Calculated properties

Compound, Case, Theory, Remark, Enthalpy change on sublimation at 298 K [kJ mol⁻¹]
solid Ni(C8H16N3S2)2 (C8H16N3S2 has SMILES CCN(CC)C([S-])=NC(=S)N(C)C), P21/c molecular crystal with 2 formula units in the primitive unit cell, rev-vdW-DF2, this method missed its lab check on differences between like compounds; this functional's sublimation energies depend on the pseudopotentials, 218.8